Calculated properties

With TM, we obtain for Cr6GaPd (space group Pm-3, #200) a volume of 11.9 Å³ per atom. With PBEsol, we obtain for CuNbPd6 (space group Amm2, #38) (+2% biaxial strain in the (010) plane) a density of states within about 0.4 eV of the Fermi level of 0.763 states/eV per atom, an energy relative to the unstrained cell of 12.15 meV/atom and a mean in-plane stress, positive in tension of 6.606 GPa.